Computed values

When the (11-20) surface of GdSi2 (space group P6/mmm) is calculated with r2SCAN, the r2SCAN energy change on adsorption of H$_{2}$ without dissociation is -0.17 eV.
We ran r2SCAN on the (110) surface of Y4C5 (space group Pbam) and found that its r2SCAN energy change on adsorption of H$_{2}$ without dissociation is -0.24 eV.